| compound | space group | case | functional | remark | result |
|---|---|---|---|---|---|
| SnSi3O8 | C2 | - | DFT-PBE | doubtful | hole effective mass (harmonic mean over directions) 4.667 m0 |
| AlN (aluminium nitride) | - | - | WC | - | hole effective mass (harmonic mean over directions) 0.648 m0 |
| MgFBr | P6$_{3}$/mmc, No. 194 | +1.2% [1$\bar{1}$00] uniaxial strain | optB88-vdW | doubtful: the cell may not be fully relaxed | hole effective mass (harmonic mean over directions) 1.699 m0; energy relative to the unstrained structure -1.719 meV per atom; longitudinal stress in uniaxial tension (+) or compression (−) -0.339 GPa |
| HfSnW$_{2}$N$_{4}$O$_{4}$ | Cm, No. 8 | - | DFT-PBE | doubtful | hole effective mass (harmonic mean over directions) 2.126 m0 |
| CaZnAsI | Pmm2, No. 25 | - | TASK | doubtful | hole effective mass (harmonic mean over directions) 1.808 m0 |
| Ge5Si7 | Cm | - | DFT-PBEsol | - | hole effective mass (harmonic mean over directions) 0.158 m0 |
| YNbO$_{4}$ (yttrium orthoniobate) | Cmmm, No. 65 | - | DFT-PBE | - | hole effective mass (harmonic mean over directions) 2.374 m0 |
| ordered Mg$_{0.75}$Cd$_{0.25}$S | P$\bar{4}$3m, No. 215 | (111)-plane biaxial strain: -1.5% | DFT (LDA) | - | hole effective mass (harmonic mean over directions) 0.572 m0 |
| Sr2HfZrO6 | P21/c | - | DFT (LDA) | doubtful | hole effective mass (harmonic mean over directions) 4.325 m0 |
| MgCdZn$_{4}$O$_{6}$ | P3m1, No. 156 | - | mBJ | - | hole effective mass (harmonic mean over directions) 1.393 m0 |
| Rb$_{2}$PtC$_{2}$ | P$\bar{3}$m1, No. 164 | - | DFT-PBE | doubtful | hole effective mass (harmonic mean over directions) 0.493 m0 |
| Ba$_{7}$CaHf$_{8}$O$_{24}$ | Pm$\bar{3}$m, No. 221 | - | DFT (LDA) | doubtful | hole effective mass (harmonic mean over directions) 1.216 m0 |
| Na$_{2}$AgBi$_{3}$S$_{6}$ | C2/m, No. 12 | (001)-plane biaxial strain: -0.5% | DFT (LDA) | - | hole effective mass (harmonic mean over directions) 0.454 m0 |
| thortveitite-type indium digermanate | - | 6 GPa | rSCAN | doubtful | hole effective mass (harmonic mean over directions) 1.793 m0 |
| Cs$_{4}$AsF | R$\bar{3}$m, No. 166 | - | PBE+D3(BJ) | doubtful: the gap is so narrow that the bands may be inverted | hole effective mass (harmonic mean over directions) 1.512 m0 |
| Ge$_{2}$HfZrO$_{6}$ | I4mm, No. 107 | 6 GPa | DFT (LDA) | - | hole effective mass (harmonic mean over directions) 0.652 m0 |
| Si5GeN8 | Pm | +1.5% biaxial strain in the (001) plane | DFT (LDA) | - | hole effective mass (harmonic mean over directions) 1.003 m0 |
| Sc$_{2}$YN$_{3}$ | Immm, No. 71 | - | DFT-r2SCAN | - | hole effective mass (harmonic mean over directions) 0.365 m0 |
| CrNbO$_{4}$ (chromium orthoniobate) | Cmcm, No. 63 | - | DFT-PBE | doubtful | hole effective mass (harmonic mean over directions) 2.383 m0 |
| PbFCl-type SrFBr | - | -3% [110] uniaxial strain | DFT-r2SCAN | doubtful | hole effective mass (harmonic mean over directions) 4.263 m0 |
| ordered Sn$_{0.5}$Ge$_{0.5}$O | P4/nmm, No. 129 | (001)-plane biaxial strain: +0.8% | rev-vdW-DF2 | doubtful | hole effective mass (harmonic mean over directions) 1.026 m0 |
| ordered Zr$_{0.25}$Ti$_{0.75}$O$_{2}$ | C222, No. 21 | +2.4% shear deformation between [100] and [010] | GFN1-xTB (tight binding) | doubtful: the cells may differ in a second way, such as a distortion that only some of them made, so their differences needn't come from the stated change | hole effective mass (harmonic mean over directions) 3.668 m0; energy relative to the unstrained structure -0.596 meV per atom; shear component of the stress tensor 0.432 GPa |
| B2CS | R3m | - | DFT (LDA) | - | hole effective mass (harmonic mean over directions) 0.414 m0 |
| TlLiI$_{2}$ | P4/mmm, No. 123 | - | RPBE | - | hole effective mass (harmonic mean over directions) 0.641 m0 |